First-principles data

TASK on r²SCAN geometries run on 4H-SiC:Mn (P63mc, [Mn] = 3.0×10²¹ cm⁻³, 6.25% of Si sites), neutral impurity under periodic boundary conditions, cubic-like (k) site surrounded by 4 C, site-symmetry group 3m, cell held at the undoped r2SCAN lattice, without spin-orbit coupling (remark: not checked against measurements; another form is close in energy, and other methods may prefer it) finished: calculated mean position of the lowest majority-spin Mn d level in the band gap above the VBM = 1.22 eV, calculated bottom of the lowest majority-spin Mn d level in the gap (above the valence band edge) = 0.35 eV, calculated top of the lowest Mn d in-gap level, majority spin, above the VBM = 1.93 eV, fractional occupation of the lowest majority-channel Mn d level in the gap = 54 %, share on Mn of the lowest majority-spin Mn d level in the gap = 50 %